Calculated properties

Compound	Symmetry	Method	Theoretical electronic band gap [eV]
Mg₆TiO₈	C2/m	HSE06	4.4